DFT results

[r2SCAN+U+rVV10] Cs2CrVBr6 (No. 12): total magnetic moment per atom = 0.00 μB/atom